Calculated properties

Crystal  Symmetry  Method  Remark  Photon energy at which the direct absorption coefficient reaches 1 μm⁻¹ [eV]  Calculated E_onset − Eg [eV]  Photon energy at which the direct absorption coefficient reaches 10 μm⁻¹ [eV]  Direct-transition absorption coefficient α(589 nm) [per μm]  Ideal solar cell efficiency η (thickness L = 0.5 μm, direct absorption) [%]
monoclinic K₃Pm₂TbSe₆ (potassium promethium terbium selenide)  C2/m  r2SCAN+rVV10 shifted to the HSE06 gap  4f levels left out  3.32  0.68  3.45  0.00  1.7
C12H10Li2N4O10  P21/m  r2SCAN+rVV10 shifted to the HSE06 gap  -  4.13  0.21  5.01  0.00  0.0
triclinic C₉H₁₇NO₃  P1̄  r2SCAN+rVV10 shifted to the HSE06 gap  -  6.26  0.03  6.74  0.00  0.0
CaCr3O(PO4)3  P21/m  r2SCAN+U shifted to the HSE06 gap  -  3.16  0.19  5.45  0.00  2.4
Na4P2Se6  Cmce  r2SCAN+rVV10 shifted to the HSE06 gap  -  3.11  0.20  3.47  0.00  3.5
SrFeO2Br  C2/m  r2SCAN+U shifted to the HSE06 gap  -  3.64  0.00  3.87  0.00  0.7
hexagonal Sr₃BO₃As  P6₃/mmc  r2SCAN shifted to the HSE06 gap  -  2.98  0.21  3.22  0.00  4.4
tetragonal Li₇O₂Cl₃  I4/mmm  r2SCAN shifted to the HSE06 gap  -  6.86  0.28  7.14  0.00  0.0
Mg2AlPaS6  R3  r2SCAN shifted to the HSE06 gap  -  2.98  0.23  3.25  0.00  4.4
triclinic PbSbF₇  P1̄  r2SCAN+rVV10 shifted to the HSE06 gap  -  5.90  0.38  6.36  0.00  0.0
Cs2TlYCl6  P21/c  r2SCAN shifted to the HSE06 gap + spin-orbit coupling  -  4.94  0.04  5.14  0.00  0.0
triclinic Ca₂MnB₂O₆  P1̄  r2SCAN+U shifted to the HSE06 gap  -  5.47  0.82  6.62  0.00  0.0